Computed values

Nd(0001) on an AlTaO4(010) substrate
functional: r2SCAN+rVV10
remark: this method failed a lab check: work of separation
work of interfacial separation: 1.77 J m⁻²

BaF2(111) on a SiGe(110) substrate
functional: r2SCAN+rVV10
work of interfacial separation: 0.74 J m⁻²
shortest nearest-neighbor distance across the interface: 1.69 Å
interface dipole: -1.77 eV

LiTl(110) on a PdSi(111) substrate
functional: r2SCAN+rVV10
work of interfacial separation: 1.80 J m⁻²
shortest nearest-neighbor distance across the interface: 2.49 Å
contact potential Vc: -0.81 eV

SrPd2(111) on an Ag2BaS2(0001) substrate
functional: r2SCAN+rVV10
remark: this method failed a lab check: work of separation
work of interfacial separation: 2.10 J m⁻²